{"formula": "ZrNbB3", "sg": "Cmcm", "xc": "anisotropic Eliashberg theory in r2SCAN", "anisotropic Eliashberg Tc (r2SCAN) [K]": 0.0}
{"formula": "HfZrO", "sg": "P2₁/c", "xc": "anisotropic Eliashberg theory in r2SCAN", "anisotropic Eliashberg Tc (r2SCAN) [K]": 0.0}
{"formula": "Zr3TiN4", "sg": "R-3m", "xc": "anisotropic Eliashberg theory in r2SCAN", "anisotropic Eliashberg Tc (r2SCAN) [K]": 13.4}
{"formula": "Sc₃IrB₇", "sg": "Cmcm", "xc": "anisotropic Eliashberg theory in r2SCAN", "anisotropic Eliashberg Tc (r2SCAN) [K]": 0.0}
{"formula": "L21 YPd₂In", "xc": "anisotropic Eliashberg theory in r2SCAN", "anisotropic Eliashberg Tc (r2SCAN) [K]": 1.4}
{"formula": "ZrTa5C6", "sg": "C2/m", "xc": "anisotropic Eliashberg theory in r2SCAN", "anisotropic Eliashberg Tc (r2SCAN) [K]": 8.6}
{"formula": "Sc5Mo2C7", "sg": "Cmmm", "xc": "anisotropic Eliashberg theory in r2SCAN", "anisotropic Eliashberg Tc (r2SCAN) [K]": 0.0}
{"formula": "HfZr₂Ge₂", "sg": "P4/mbm", "xc": "anisotropic Eliashberg theory in r2SCAN", "anisotropic Eliashberg Tc (r2SCAN) [K]": 0.7}
{"formula": "Ba₆PdAu₂", "sg": "Pnnm", "xc": "anisotropic Eliashberg theory in r2SCAN", "anisotropic Eliashberg Tc (r2SCAN) [K]": 0.0}
{"formula": "La₃Ni₄Ge₄", "sg": "Immm", "xc": "anisotropic Eliashberg theory in r2SCAN", "anisotropic Eliashberg Tc (r2SCAN) [K]": 2.8}
{"formula": "SrPd4As2", "sg": "Cmmm", "xc": "anisotropic Eliashberg theory in r2SCAN", "anisotropic Eliashberg Tc (r2SCAN) [K]": 2.9}
{"formula": "DyIrGe", "sg": "Pnma", "xc": "anisotropic Eliashberg theory in r2SCAN", "anisotropic Eliashberg Tc (r2SCAN) [K]": 0.2}
{"formula": "Pr₃Pt₈Ga₃", "sg": "Immm", "xc": "anisotropic Eliashberg theory in r2SCAN", "anisotropic Eliashberg Tc (r2SCAN) [K]": 2.8}
{"formula": "NdCu₂Ge₂", "sg": "I4/mmm", "xc": "anisotropic Eliashberg theory in r2SCAN", "anisotropic Eliashberg Tc (r2SCAN) [K]": 0.0}
{"formula": "Hf3ZrO", "sg": "C2/m", "xc": "anisotropic Eliashberg theory in r2SCAN", "anisotropic Eliashberg Tc (r2SCAN) [K]": 0.1}
{"formula": "PtAu3Ga2", "sg": "Cmc21", "xc": "anisotropic Eliashberg theory in r2SCAN", "anisotropic Eliashberg Tc (r2SCAN) [K]": 1.0}